Calculated properties

| crystal | symmetry | functional | bulk modulus [GPa] |
|---|---|---|---|
| laffittite (AgHgAsS3) | - | r2SCAN+rVV10 | 41 |
| hexagonal GdCl3 | - | r2SCAN | 38 |
| EuPd2AuSb | P4/nmm | r2SCAN | 89 |
| Cr1 Fe1 H2 O4 | No. 6 | r2SCAN+U | 160 |